Computed values

TiPt2Ga (Pmmn, no. 59), Ge substituting for Ga (Ge(Ga)), sublattice concentration 1/8 / PBEsol / density of states within about 0.4 eV of the Fermi energy: 0.562 states/eV per atom